First-principles data

Compound & Case & Theory & Remark & Effective correlation energy U_eff at charge state -1 [eV] \\
\hline
C at an interstitial site near the interface of nitrided SiO$_2$ on 4H-SiC(11-20) & 0.9 Å into the 4H-SiC from interface 2, bonded to 1 O at charge +2, bonded to 1 N + 3 Si at charge -2 & HSE & one site in one model; includes a wider rearrangement of the stack; this method missed its lab check & 0.22 \\